Computed values

PBEsol run on AuInNb in P6₃/mmc, No. 194 finished: c33 = 210.5 GPa, c44 = 56.26 GPa, Poisson's ratio (Hill) = 0.356, longitudinal acoustic velocity (polycrystalline average) = 4.266 km/s, polycrystalline shear wave velocity = 2.018 km/s, elastic Debye temperature θ_D = 256.4 K
PBEsol run on MgPdZr in P-62m, No. 189 finished: c33 = 113.2 GPa, c44 = 48.51 GPa, Poisson's ratio (Hill) = 0.386, longitudinal acoustic velocity (polycrystalline average) = 4.687 km/s, polycrystalline shear wave velocity = 2.021 km/s, elastic Debye temperature θ_D = 256.9 K
GAM run on β-cristobalite-type GeO₂ in I-42d, No. 122 finished: c33 = 56.94 GPa, c44 = 23.12 GPa, Poisson's ratio (Hill) = 0.229, longitudinal acoustic velocity (polycrystalline average) = 4.101 km/s, polycrystalline shear wave velocity = 2.430 km/s, elastic Debye temperature θ_D = 313.6 K; vs experiment: GeO2 (amorphous, vitreous): Poisson's ratio = 0.19 (77 K); GeO2 (rutile, P42/mnm): longitudinal speed of sound = 8.56 km/s (298 K), transverse speed of sound = 4.9 km/s (298 K); GeO2 (tetragonal, P42/mnm): Debye temperature = 870 K
PBEsol run on In2BP2As in I-4m2 finished: c33 = 139.3 GPa, c44 = 38.22 GPa, Poisson's ratio (Hill) = 0.320, Vickers hardness predicted by an empirical model = 4.939 GPa, longitudinal acoustic velocity (polycrystalline average) = 4.963 km/s, polycrystalline shear wave velocity = 2.554 km/s
r²SCAN run on Al₈Cu₂Ni₃Rh₃ in P4/mmm, No. 123 finished: c33 = 236.4 GPa, c44 = 120.8 GPa, Poisson's ratio (Hill) = 0.295, longitudinal acoustic velocity (polycrystalline average) = 6.542 km/s, polycrystalline shear wave velocity = 3.529 km/s, elastic Debye temperature θ_D = 503.7 K
r²SCAN run on scheelite-type BaWO4 in I41/a, started as I41/a finished: c33 = 85.28 GPa, c44 = 28.40 GPa, Poisson's ratio (Hill) = 0.319, longitudinal acoustic velocity (polycrystalline average) = 3.946 km/s, polycrystalline shear wave velocity = 2.033 km/s, elastic Debye temperature θ_D = 264.3 K
r²SCAN+D3(BJ) run on CuEu₄PdZn₂ in P-6m2, No. 187 finished: c33 = 29.64 GPa, c44 = 12.89 GPa, maximum local spin moment = 7.045 μB, Poisson's ratio (Hill) = 0.328, longitudinal acoustic velocity (polycrystalline average) = 2.555 km/s, polycrystalline shear wave velocity = 1.292 km/s
HSE06 run on InNb₃ in P4/mmm, No. 123 finished: c33 = 198.6 GPa, c44 = 70.49 GPa, Poisson's ratio (Hill) = 0.310, longitudinal acoustic velocity (polycrystalline average) = 5.272 km/s, polycrystalline shear wave velocity = 2.766 km/s, elastic Debye temperature θ_D = 347.1 K
PBEsol run on AuGa₁₂PtSr₂ in I4/mmm, No. 139 finished: c33 = 116.6 GPa, c44 = 31.10 GPa, Poisson's ratio (Hill) = 0.330, longitudinal acoustic velocity (polycrystalline average) = 3.831 km/s, polycrystalline shear wave velocity = 1.930 km/s, elastic Debye temperature θ_D = 239.7 K
LDA run on Au₂Pt₇ in P-31m, No. 162 finished: c33 = 398.1 GPa, c44 = 40.16 GPa, Poisson's ratio (Hill) = 0.402, longitudinal acoustic velocity (polycrystalline average) = 4.101 km/s, polycrystalline shear wave velocity = 1.664 km/s, elastic Debye temperature θ_D = 226.5 K
PBEsol run on La₂O₂Sn in I4/mmm, No. 139 finished: c33 = 73.74 GPa, c44 = 25.37 GPa, Poisson's ratio (Hill) = 0.267, longitudinal acoustic velocity (polycrystalline average) = 3.988 km/s, polycrystalline shear wave velocity = 2.249 km/s, elastic Debye temperature θ_D = 261.8 K
PBEsol run on CdLa₂Rh₃ in R-3m, No. 166, using the La₂Rh₃Zn cell parameters finished: c33 = 299.6 GPa, c44 = 44.92 GPa, Poisson's ratio (Hill) = 0.358, longitudinal acoustic velocity (polycrystalline average) = 4.641 km/s, polycrystalline shear wave velocity = 2.180 km/s, elastic Debye temperature θ_D = 277.2 K